DFT results

- ordered ZrGe1.5Si0.5 in Pmma: r2SCAN meta-GGA elastic shear modulus 84 GPa, modulus of elasticity 205 GPa
- chalcopyrite AlAgTe2: r2SCAN meta-GGA bulk modulus B 47 GPa
- CuNiSc in Pnma, spin-orbit: if heavy: anisotropic Eliashberg theory in r²SCAN anisotropic Migdal–Eliashberg critical temperature Tc (r²SCAN, SOC-corrected where applicable) 0.0 K
- LiGaSe2 in I-42d, carriers: holes, per-atom: 0.1: GGA-PBEsol superconducting transition temperature at a doping of 0.1 holes per atom 4.1 K, critical temperature for superconductivity in anisotropic theory under p-type doping of 0.1 holes per atom 4.5 K, electron-phonon coupling strength at a hole concentration of 0.1 per atom 0.94, ħω_log at a doping level of 0.1 holes per atom 5.9 meV
- NbNiAs2 in Pnma, (102) surface, no spin: r2SCAN meta-GGA workfunction 4.79 eV
- MnP-type PdSi in Pnma: r²SCAN, intrinsic part, bands filled at 300 K r²SCAN intrinsic SHC for a spin current polarized along its flow direction 48 ħ/e S/cm, intrinsic spin Hall conductivity calculated with r²SCAN 72 ħ/e S/cm
- Ta4TiBa3O15 in Pc: r2SCAN meta-GGA formation energy per atom -3.30 eV/atom
- K8As2Te in Immm: r²SCAN+rVV10 formation energy per atom -0.67 eV/atom